DFT results

According to r2SCAN+rVV10, TiCl4 adsorbed on the clean GaN(10-10) surface (1.01 intact molecules per nm²) (remark: partly dissociated, with a bond stretched by over 18%) has a shortest bond from adsorbate Cl to surface Ga of 2.29 angstrom, a shortest bond from adsorbate Ti to surface N of 1.95 angstrom and a maximum adsorption-induced Ti–Cl bond length change of 0.449 angstrom.
According to r2SCAN+rVV10, AlCl3 adsorbed on fluorinated β-Ga2O3(010), with 2.9 terminal F and 8.7 bridging F per nm² (coverage 0.73 per nm², intact) (remark: the surface is metastable, as it has a lower form) has a shortest bond from adsorbate Cl to surface Ga of 2.48 angstrom, a shortest bond from adsorbate Al to surface F of 1.74 angstrom and a maximum adsorption-induced Al–Cl bond length change of 0.121 angstrom.
According to r2SCAN+rVV10, SiH2Cl2 adsorbed on bare GaAs(110) (coverage 0.74 per nm², intact) (remark: at best metastable, as a reacted form is lower in r2SCAN+rVV10) has a shortest bond from adsorbate Cl to surface Ga of 2.87 angstrom, a maximum adsorption-induced Si–Cl bond length change of 0.036 angstrom and a maximum adsorption-induced Si–H bond length change of -0.005 angstrom.